hafnium germanate (space group P4̄m2) was studied in SCAN, where its computed lowest direct bandgap equals 1.489 eV.